Computed values

crystal	system	theory	remark	result
the transition state for diffusion of Cl into the Si-terminated IrSi(011) surface	axes b < a < c, 1.3 Cl atoms/nm², between its most stable site on the surface and that up to 2.15 Å deep	rev-vdW-DF2	a whole plane shifted sideways, so it may depend on the slab's size; the saddle leads to a state with a displaced host atom	maximum host-atom displacement Δr_max 1.35 Å; strain energy in the host matrix 3.88 eV
β-gallium oxide	Li–vacancy defect pair (Li_Ga–Vac_O), charge +2, spin 1, on the Ga site with 4 O at a mean 1.84 Å and the O site with 3 Ga at a mean 1.91 Å, about Cs symmetry, nucleus: Ga with 4 O at 1.83 to 1.89 Å, 1.89 Å from the atom with the most spin, mean of 2 alike	DD-PBE0 on HSE06 geometries	-	⁶⁹Ga nuclear quadrupole coupling eQV_zz/h 25.7 MHz; net spin within the atom's Voronoi cell -0.006 electrons
layered hexagonal (held flat) AlN with In on 8.33% of the cation sites and Y on 8.33% of the cation sites	stress-free, one quasi-random Al40In4Y4N48 cell	DFT (r2SCAN)	not checked against measurements	unit-cell parameter a 3.385 Å; unit-cell edge c 4.343 Å
amorphous In-Ga-Zn-O (In:Ga:Zn = 5:1:6)	In atom (bonded to 5 O; 3.86 Å from the defect) at interstitial H (charge +1; as a hydroxyl; nearest metals Zn at 2.4 Å, Ga at 2.6 Å, Zn at 2.6 Å, Zn at 2.7 Å and In at 2.8 Å)	DFT (r2SCAN)	such values missed their lab check, which had only other elements; a learned potential made the glass	indium-115 quadrupolar coupling C_Q -256 MHz; electric-field-gradient (EFG) asymmetry η 0.73
bare Rh(111)	band of the symmetric C-H stretch of CH3 bonded to Al (one mode per cell) at the reacting site before the step Cl* + AlMe2* → AlMe2Cl (earlier: AlMe2Cl monomer dissociates at its bond to Cl), 1.0 nm² cell	DFT (PBEsol)	not checked against measurements	infrared band strength per cell for out-of-plane polarisation 2.1 km/mol
an extra Ar atom in amorphous Ti35Al15N50	mean over cells, without zero-point energy	DFT (r2SCAN)	not checked against measurements; a site's energy may be too low, if the glass itself settled; a cell of the glass isn't fully settled; the settled glass's own saddles weren't calculated, which makes the barrier unsure; a most stable site has a host atom moved to another place, and a lower one may have been missed; an unconverged hop may be higher; the glass itself settled at a site, which makes this unsure; for H in metallic glasses such barriers are mostly above the measured ones; a learned potential made the glass	diffusion energy barrier 4.93 eV
bare tetragonal SrTiO3(001), SrO-ended	ordered monolayer of the sulfonic acid C6H6O3S (R-SO3H → RSO3* + H*, R = phenyl, H* on a surface anion)	rev-vdW-DF2	this kind of calculation missed its lab check; at one density or more, includes a rearrangement of the surface	coverage Γ of lowest E per molecule (tested at 2.2, 3.3 and 4.95) 2.20 molecules/nm²
amorphous Al2O3 bearing F, in a rearranged configuration	one impact of a neutral 25 eV Ar atom, perpendicular impact 0.1 Å from the topmost atom (F), trajectory 0.07 Å from F at +1.3 Å relative to the top and 0.98 Å from Al at the top, substrate T = 0 K	r²SCAN molecular dynamics	not checked against measurements; one trajectory, not a mean; a learned potential made the glass	kinetic energy retained by the reflected argon 1.26 eV; percentage of initial kinetic energy retained by the reflected argon 5.0 %; θ_out of reflected Ar w.r.t. the surface normal 20 deg; deflection angle of the reflected Ar from its incoming direction 160 deg